DFT results

We ran DFT (r2SCAN) on Y2NiZnSi2 (P-6m2) (spin-orbit: if heavy) and found that its line resistivity at 8 nm linewidth and 300 K (square cross-section, r2SCAN with any spin-orbit coupling correction) is 77.7 uOhm cm.

When strontium metavanadate (Pbcn) is calculated with strained cells' levels (r2SCAN, without spin-orbit coupling), the CBM deformation potential E_def is 1.2 eV.

When LiAl2NbO6 (R3) is calculated with DFT (r2SCAN), the E_form is -2.99 eV atom⁻¹.

We ran DFT (r2SCAN) on NaScHfO4 (Pmc2_1) and found that its r2SCAN phonon thermal conductivity in the a direction at 300 K from Boltzmann transport theory is 9.92 W/(m K), its component of the lattice thermal conductivity tensor along b at 300 K (DFT-r2SCAN, BTE) is 3.04 W/(m K), its κph ∥ c (300 K, BTE, r2SCAN) is 2.86 W/(m K), its phonon mean free path at which the normalized cumulative κL reaches 0.5 (BTE with r2SCAN, T = 300 K) is 19.0 nm, its isotope-pure κph at T = 300 K, averaged over directions (BTE, r2SCAN) is 5.29 W/(m K) and its four-phonon contribution to the total scattering rate of heat-carrying phonons at 300 K (BTE, r2SCAN) is 10.5 %.

When BaSnSb2 (I4/mcm) is calculated with r2SCAN+rVV10, for the best-conducting or the mean polarisation (remark: above a zero of ε1 at 0.37 eV that is too damped to count), the lowest plasmon energy for the electric field along the most conductive direction or averaged over directions is 11.64 eV.

We ran Boltzmann equation in the hybrid HSE06 on Mg2InCr3S8 (R-3m) (remark: without scattering by spins) and found that its κph anisotropy ratio (max/min, 300 K, HSE06-BTE) is 1.05, its phonon thermal conductivity κph in the direction where it is lowest, from the Boltzmann equation with HSE06 at 300 K is 11.71 W/(m K) and its HSE06 lattice thermal conductivity κ_lat at 300 K, averaged over x, y and z is 11.9 W/(m K).

We ran DFT (r2SCAN) on strontium hexaboride (Pm-3m) and found that its volume per atom is 10.5 Å³ per atom.

When BaSr3Ti4O12 (P4/mmm) is calculated with hybrid DFT (HSE06), the magnetic moment is 0.00 μB per atom.

We ran Meep, on r2SCAN with the gap of HSE06 on cubic magnesium stannide and found that its wire-grid polarizer extinction ratio at 365 nm is 37.4 dB and its 365 nm transmittance as a wire-grid polarizer is 72 %.

We ran PBEsol+DMFT at 600 K with a U on the anions on Mn2V3O8 (Pca2_1) (double counting: following, bands: pbesol, kelvin: 600, wavelength: 633) and found that its energy gap of the paramagnetic phase in the DMFT optical-response calculation is 0.4 eV, its DMFT-calculated reflectivity R at λ = 633 nm is 14 %, its optical absorption coefficient α at λ = 633 nm (DMFT) is 5.2 per μm, its optical absorption edge of the insulator at α = 5 μm⁻¹ from dynamical mean-field theory is 1.9 eV and its solar-weighted absorptance of the 200-nm-thick insulator film from dynamical mean-field theory is 60 %.

When tricopper arsenide (Pm-3m) is calculated with DFT (r2SCAN), the shear modulus μ is 40 GPa and the Young's modulus is 109 GPa.

We ran r2SCAN+rVV10 on a (10-10)-oriented Rh2In5 surface (P6_3/mmc) and found that its workfunction is 3.90 eV.